According to WC, I substituting for Se in Cu2CdSiS2Se2 (Fmm2) (1 in 8) (remark: doubtful: it includes the strain energy of another functional's geometry) has an energy of substitution of 1.69 eV.
According to LDA, Cu has a D(E) averaged from about 0.4 eV below to about 0.4 eV above E_F of 0.293 states/eV per atom.
According to HSE06, an Au_Hg center (site 2 of 4) in ordered Hg0.875Zn0.125Te (Amm2) (substitution level 1/14) has an energy of substitution of 0.86 eV.
At the HSE06 level, the (11-20) surface of Hf2ZrNbN4 (R-3m) (7.9 Å film) shows a computed band gap of 0.00 eV.
At the PBEsol level, Al substituting for Si in Ge5Si (P31m) (1 in 6) (remark: doubtful) shows an energy of substitution of 0.28 eV.
According to r2SCAN, LiSb3O4Cl2 (Amm2) has a cell volume per atom of 16.5 Å³/atom.
According to HSE06, a Fe2CoNi3(100) slab (Cmmm) (6.9-Å-thick slab) has a computed band gap of 0.00 eV.
According to r2SCAN, a Va_Pd× center (site 3 of 5) in TaPd14Cu (P4/mmm) (32-atom host supercell) has an average outward displacement of the defect's nearest neighbors of -0.028 Å and a maximum host-atom displacement of 0.047 Å.